Simulation summary

r2SCAN+rVV10 on rescaled rev-vdW-DF2 geometries run on outward diffusion of N at the Nb(110) surface, 1.6 N atoms/nm², from its most stable site up to 2.15 Å deep to that on the surface (remark: the same calculation in rev-vdW-DF2 missed its lab check) finished: overall activation energy (no ZPE) = 0.88 eV
LDA on r2SCAN+rVV10 geometries run on tetragonal (P4mm) PbZr0.5Ti0.5O3(001) sandwiched between short-circuited Ir(001) electrodes, 17 cation planes thick, ending in PbO, ordered alloy, fcc Ir strained to fit the film, abrupt single-domain model (remark: the same calculation in r2SCAN+rVV10 missed its lab check; includes any change in the interface's bonding) finished: ferroelectric modulation of the electron barrier height (polarisation away from minus towards the electrode) = -0.04 eV
rev-vdW-DF2 run on ClF3(ads) on clean Pt(111), coverage 0.94 per nm², reacted: split into FCl (on Pt) and 2 × F (on Pt), 2 Cl-F bonds opened (remark: the same calculation in r2SCAN+rVV10 missed its lab check; other products may be lower) finished: energy of reactive adsorption from the gas phase, negative for exothermic adsorption = -3.00 eV
HSE06//r2SCAN+rVV10 run on initially bare GaN(10-10), after replacing 3.0 N per nm² by 3 F each, 0.99 nm² cell finished: valence band maximum of the slab's upper half relative to vacuum = -9.72 eV, lowest empty level of the top half of the slab, measured from vacuum = -5.83 eV